According to DFT-HSE06, Co₅Ta₄ [I4/mmm, #139] has a density of states N(E) averaged over approximately EF ± 0.2 eV of 0.720 states/eV per atom.

According to DFT-r2SCAN, a neutral Ag vacancy (next to 12 Ag) in Au3Ag5In4 [P3m1] (48-atom cell) has a density of states N(E) averaged over approximately EF ± 0.4 eV of 0.292 states/eV per atom.

At the PET-MAD-S 1.6+D3(BJ) (machine-learned potential) level, PbCd₂GeP₄ [I-4, #82] shows an aggregate shear-wave velocity VS of 2.308 km/s and a Debye temperature (elastic) of 265.5 K.

According to HISS, Cr₄Mo₃ (110) [I4/mmm, #139] (8.4 Å film) has an electron work function of 4.82 eV.

According to DFT (LDA), Hg substituting for Al in RuAl2 [I4/mmm] (25% Hg) has a calculated gap between the highest occupied and lowest unoccupied levels of 0.000 eV.

At the DFT-PBEsol level, AuMn₂N (11-20) [R-3m, #166] (8.6 Å film) shows a density of states N(E) averaged over approximately EF ± 0.2 eV of 0.680 states/eV per atom, a spin polarization near EF of -19.84 % and a largest atomic spin magnetic moment of 2.589 μB.

At the DFT-HSE06 level, Co2V2O7 [C2/m] shows a formation enthalpy of -2.13 eV/atom.

At the DFT-r2SCAN level, Ag₃Pd₄ [Immm, #71] shows a mean atomic volume of 15.8 A^3/atom.

At the DFT-HSE06 level, Cl substituting for Te in ScTeS [Cmcm] (1 in 12) shows a density of states N(E) averaged over approximately EF ± 0.4 eV of 0.146 states/eV per atom.

According to DFT-PBEsol, a neutral O interstitial in Ta3WC3 [R3m] (28-atom cell, from the pure elements) has a ΔEf of -2.87 eV.

At the WC level, Cu substituting for Mo in α-MoB2 [P6/mmm] (12.5% Cu) shows a density of states N(E) averaged over approximately EF ± 0.4 eV of 0.453 states/eV per atom.

According to PBEsol+SOC, a neutral Al vacancy in InGa2AlO6 [R-3] (40-atom cell) has a total magnetization of the cell of 2.999 μB, a largest atomic spin magnetic moment of 0.255 μB and a maximum absolute local orbital moment of 0.001 μB.

According to DFT-PBEsol, MgCa₄ [I4/m, #87] has a formation enthalpy of -0.02 eV/atom.

At the DFT-r2SCAN level, a Ga dopant on a Ge site (next to 3 S) in ordered GeS₀.₂Se₀.₆Te₀.₂ [R3m, #160] (1 in 20) shows a lattice constant a of 3.929 angstrom, a cell length c of 53.55 angstrom, an average distance from the dopant site to its 3 nearest neighbors of 2.720 angstrom and a per-atom volume change ΔV/V0 of -0.542 %.

According to DFT-PBEsol, Ni₅Pt₃Mn₂ [P4/mmm, #123] has a formation enthalpy of -0.03 eV/atom.

According to DFT-HSE06, TiS₂ [I4₁/amd, #141] has a calculated largest gap near EF of 0.248 eV and a calculated gap between the highest occupied and lowest unoccupied levels of 0.248 eV. Measurements on TiS2 (CdI2 type, P-3m1) find a band gap of 0.3 eV (single crystal).